Computed values

We ran PET-MAD-S 1.6 (machine-learned potential) on Fr2KSbH2F4 (I4/mmm) (remark: without LO-TO splitting) and found that its maximum zone-center phonon frequency (no LO-TO splitting) is 1211 cm⁻¹.

We ran GGA-PBEsol on magnesium telluride (#136) (remark: without LO-TO splitting) and found that its maximum zone-center phonon frequency (no LO-TO splitting) is 274 cm⁻¹.